beta-Ga2O3 [C2/m], N on O's site next to Zn on Ga's site, charge +2, at a 4-fold site of Ga and a 3-fold site of O, C1 symmetry, atom: the defect's N, with 1 O and 1 Zn as neighbours by r2SCAN → ω_E (stiffest axis, all other atoms clamped) 984 cm⁻¹, second-highest vibrational wavenumber from the single-atom partial Hessian (all other atoms frozen) 383 cm⁻¹, lowest vibrational wavenumber from the single-atom partial Hessian (all other atoms frozen) 252 cm⁻¹
diamond (carbon), As–O complex (AsC–OC), charge +1, Cs symmetry, atom: the defect's O, with 2 C and 1 As as neighbours by PBEsol at r²SCAN's lattice → ω_E (stiffest axis, all other atoms clamped) 838 cm⁻¹
sinoite (disilicon dinitride oxide), F–P complex (FO–PSi), charge -2, C1 symmetry, atom: the defect's F, with 1 Si as neighbours by r2SCAN → ω_E (stiffest axis, all other atoms clamped) 726 cm⁻¹, second-highest vibrational wavenumber from the single-atom partial Hessian (all other atoms frozen) 228 cm⁻¹, lowest vibrational wavenumber from the single-atom partial Hessian (all other atoms frozen) 203 cm⁻¹
4H-carborundum [P63mc], Cl incorporated on the C sublattice (ClC), 4H polytype, charge 0, Cs symmetry, atom: the defect's Cl, with 4 Si as neighbours by RPBE at r²SCAN's lattice → ω_E (stiffest axis, all other atoms clamped) 275 cm⁻¹
theta-aluminum(III) oxide, Hf–H complex (Hf_Al–H_i), charge -2, Cs symmetry, atom: the defect's H, with 2 Al, 1 Hf and 1 O as neighbours by r2SCAN → ω_E (stiffest axis, all other atoms clamped) 1680 cm⁻¹, second-highest vibrational wavenumber from the single-atom partial Hessian (all other atoms frozen) 1477 cm⁻¹, lowest vibrational wavenumber from the single-atom partial Hessian (all other atoms frozen) 1266 cm⁻¹
cadmium(II) telluride, P–H complex (P_Te–H_i), charge 0, C3v symmetry, atom: the defect's H, with 1 P as neighbours by r2SCAN (remark: the structure may be metastable in r2SCAN) → ω_E (stiffest axis, all other atoms clamped) 2252 cm⁻¹, second-highest vibrational wavenumber from the single-atom partial Hessian (all other atoms frozen) 485 cm⁻¹, lowest vibrational wavenumber from the single-atom partial Hessian (all other atoms frozen) 485 cm⁻¹
aluminium nitride, Be–vacancy complex (BeAl–VN), charge -1, Cs symmetry, atom: the defect's Be, with 3 N as neighbours by RPBE at r²SCAN's lattice → ω_E (stiffest axis, all other atoms clamped) 675 cm⁻¹
monoclinic ZrO2 [P21/c], Li on Zr's site, charge -3, C1 symmetry, atom: the defect's Li, with 4 O as neighbours by r2SCAN → ω_E (stiffest axis, all other atoms clamped) 379 cm⁻¹, second-highest vibrational wavenumber from the single-atom partial Hessian (all other atoms frozen) 277 cm⁻¹, lowest vibrational wavenumber from the single-atom partial Hessian (all other atoms frozen) 237 cm⁻¹